{"formula": "alpha-Ga2O3", "sg": "R-3c", "xc": "MS2", "remark": "doubtful: it includes the strain energy of another functional's geometry", "energy of formation [eV per atom]": -1.9, "measured": "Ga2O3 (C2/m): formation enthalpy -1080 kJ/mol (298 K)"}
{"formula": "Sc3Ga2N5", "sg": "R-3m", "xc": "PET-OMat-S (machine-learned potential)", "volume [Å³ per atom]": 11}
{"formula": "Sr3Si2Sb4", "sg": "C2/c", "xc": "r2SCAN", "theoretical band gap [eV]": 0.8}
{"formula": "Ta2ZrCN2", "sg": "Cm", "xc": "SevenNet-l3i5 (machine-learned potential)", "bulk modulus [GPa]": 247}
{"formula": "HfZrTi2O8", "sg": "C222", "xc": "HSE03", "theoretical band gap [eV]": 3.4}
{"formula": "BaPbSn2O6", "sg": "I-42m", "case": "-3% isotropic strain within the (001) plane", "xc": "PBE", "strain normal to the (001) plane [%]": 2.787}
{"formula": "Mg2TiMnO6", "sg": "P4/mmm", "xc": "PBEsol", "remark": "not the ground state", "density [g/cm³]": 3.937, "mean distance to the nearest neighbour [Å]": 1.988, "lattice constant a [Å]": 3.744, "lattice constant c [Å]": 7.445, "mean distance from the Mg site to its 12 nearest neighbours [Å]": 2.644}
{"formula": "CsVI3", "sg": "P6_3/mmc", "case": "spin-restricted", "xc": "revPBE", "remark": "doubtful: it includes the strain energy of another functional's geometry", "energy relative to the ferromagnetic start [meV per V atom]": 1469}
{"formula": "PbLaTi2O6", "sg": "R32", "xc": "PET-OMat-S (machine-learned potential)", "volume [Å³ per atom]": 13}
{"formula": "PtNiGe", "sg": "Amm2", "xc": "MACE-MPA-0 (machine-learned potential)", "remark": "without LO-TO splitting", "top optical phonon [cm⁻¹]": 262}
{"formula": "ZrSiC2", "sg": "P3m1", "xc": "PBE", "energy of formation [eV per atom]": -0.1}
{"formula": "Sn2GeSiO8", "sg": "Cmm2", "case": "-1% biaxial strain in the (001) plane", "xc": "PBE", "hole mass (harmonic mean over directions) [m_e]": 1.539, "energy relative to the unstrained cell [meV/atom]": 2.360, "mean in-plane stress, positive in tension [GPa]": -3.225}
{"formula": "MnFeNi6", "sg": "Cmmm", "case": "+1.5% isotropic strain within the (001) plane", "xc": "PBEsol", "density of states within about 0.4 eV of the Fermi level [states/eV per atom]": 0.847, "spin polarisation near the Fermi level [%]": -20.26, "largest spin moment on one atom [μB]": 3.149, "energy relative to the unstrained cell [meV/atom]": 3.936, "mean in-plane stress, positive in tension [GPa]": 3.821}
{"formula": "MgCdSn2O4", "sg": "P4mm", "xc": "r2SCAN", "remark": "doubtful: it includes the strain energy of another functional's geometry", "energy of formation [eV per atom]": -1.5}
{"formula": "SnSi3O8", "sg": "P3", "xc": "revPBE", "remark": "doubtful: it includes the strain energy of another functional's geometry", "energy of formation [eV per atom]": -2.3}
{"formula": "CaBaHf2O6", "sg": "Amm2", "xc": "mBJ", "theoretical smallest direct gap [eV]": 5.357}
{"formula": "MnFePd6", "sg": "P4/mmm", "case": "+1.5% isotropic strain within the (001) plane", "xc": "PBEsol", "density of states within about 0.2 eV of the Fermi level [states/eV per atom]": 0.719, "spin polarisation near the Fermi level [%]": -14.99, "largest spin moment on one atom [μB]": 3.816, "energy relative to the unstrained cell [meV/atom]": 3.887, "mean in-plane stress, positive in tension [GPa]": 2.863}
{"formula": "In4ScAlN6", "sg": "P3m1", "case": "at 15 GPa", "xc": "PET-OMat-S (machine-learned potential)", "lowest optical phonon at the zone centre (negative if imaginary) [cm⁻¹]": 43.44}
{"formula": "Hf2ZrSiO8", "sg": "Amm2", "xc": "PBE", "density [g/cm³]": 7.469, "mean distance to the nearest neighbour [Å]": 1.916, "lattice constant a [Å]": 3.706, "lattice constant b [Å]": 6.564, "lattice constant c [Å]": 11.04, "mean distance from the Si site to its 8 nearest neighbours [Å]": 2.157}
{"formula": "VGeSi", "sg": "F222", "xc": "LDA", "density of states within about 0.2 eV of the Fermi level [states/eV per atom]": 0.600}
{"formula": "rock-salt InSe", "sg": "Fm-3m", "xc": "PBE+D3(BJ)", "longitudinal speed of sound in a polycrystal [km/s]": 3.490, "transverse speed of sound in a polycrystal [km/s]": 1.620, "elastic Debye temperature [K]": 186.0, "measured": "InSe (hexagonal): Debye temperature 190 K"}
{"formula": "LiMg6InO8", "sg": "P4/mmm", "case": "-0.75% isotropic strain within the (110) plane", "xc": "PBE", "strain normal to the (110) plane [%]": 0.366}
{"formula": "Hf2ZrNbO8", "sg": "Pmm2", "case": "+0.8% biaxial strain in the (001) plane", "xc": "PBEsol", "lattice constant a [Å]": 3.590, "lattice constant b [Å]": 7.178, "lattice constant c [Å]": 5.083, "density [g/cm³]": 8.482, "mean distance to the nearest neighbour [Å]": 2.064, "shortest distance from Nb to its first shell of neighbours [Å]": 2.038}
{"formula": "InVTe4", "sg": "P-6m2", "case": "ferromagnetic configuration", "xc": "PBE+D3(BJ)", "density of states within about 0.4 eV of the Fermi level [states/eV per atom]": 0.756, "spin polarisation near the Fermi level [%]": 9.60, "largest spin moment on one atom [μB]": 1.417}
{"formula": "La5Pb3", "sg": "P6_3/mcm", "case": "-1.2% isotropic strain within the (0001) plane", "xc": "PET-MAD-S 1.6 (machine-learned potential)", "volume [Å³ per atom]": 35}
{"formula": "InGaNSb", "sg": "P3m1", "case": "on the lattice of InAlNSb", "xc": "PBE+D4", "remark": "doubtful", "mean Fermi velocity [10⁵ m/s]": 4.243}
{"formula": "AuAgIn2Sn6", "sg": "C2", "xc": "PBEsol", "density of states within about 0.2 eV of the Fermi level [states/eV per atom]": 0.403}
{"formula": "KBi2", "sg": "Fd-3m", "xc": "PBE", "remark": "doubtful: it includes the strain energy of another functional's geometry", "energy of formation [eV per atom]": -0.3}
{"formula": "PdPtTe4O10", "sg": "P-1", "xc": "rVV10", "shear modulus (Hill average) [GPa]": 27.67, "Young's modulus (Hill average) [GPa]": 69.06, "Poisson's ratio (Hill average)": 0.248}
{"formula": "Si3C2Ge", "sg": "P3m1", "case": "at 1.5 GPa", "xc": "PBE", "volume [Å³ per atom]": 13}
{"formula": "GeBiSbTe4", "case": "two-dimensional structure, in-plane εxx = εyy = +0.5%", "xc": "HSE06@PBE", "remark": "doubtful", "ionization potential [eV]": 5.5}
{"formula": "Mn2OSe", "sg": "P-4m2", "xc": "PBEsol", "bulk modulus [GPa]": 79}